Relaxed structures from a DFT study of the aqueous oxidation of the Si-Si bond of SiH-Si at a corner of a ten-atom cage cut from silicon and capped with H, as on a (111) face (a cluster model of silicon) by H2SO5; 3 further explicit waters, its parts already together, one-step oxidation

They can include metastable forms and fragments. Learned potentials proposed many of the starting structures.

The reactants' complex (24 H, 8 O, 1 S and 10 Si atoms, singlet), relaxed in B3LYP-D4 in a continuum of water:
43
pbc="F F F"
Si -3.882 1.863 -0.289
Si -4.208 -0.407 -0.8
Si -3.484 -1.729 1.002
Si -1.206 -1.331 1.425
Si -1.022 0.941 1.979
Si -1.604 2.265 0.129
Si -0.451 1.726 -1.844
Si -0.681 -0.563 -2.304
Si -2.96 -0.955 -2.714
Si -0.04 -1.943 -0.517
O 4.924 -1.486 0.463
O 3.869 -2.377 0.873
S 3.369 -2.026 2.42
O 2.346 -3.038 2.563
O 4.531 -2.17 3.27
O 2.868 -0.651 2.379
O 1.986 0.728 0.372
O 3.554 -0.134 -1.493
O 2.198 3.221 0.871
H -4.35 2.703 -1.428
H -4.692 2.228 0.907
H -5.656 -0.658 -1.057
H -4.292 -1.409 2.212
H -3.7 -3.168 0.68
H -0.769 -2.173 2.576
H -2.013 1.223 3.057
H 0.32 1.286 2.515
H -1.408 3.708 0.454
H -1.091 2.482 -2.959
H 0.974 2.143 -1.793
H 0.11 -0.914 -3.52
H -3.423 -0.132 -3.867
H -3.177 -2.387 -3.061
H -0.435 -3.34 -0.857
H 1.428 -1.929 -0.325
H 1.644 3.453 1.634
H 4.043 0.514 -2.027
H 4.472 -0.976 -0.26
H 2.091 1.732 0.575
H 2.574 0.468 -0.411
H 3.104 -0.717 -2.127
H 1.836 3.74 0.134
H 2.302 0.189 1.164
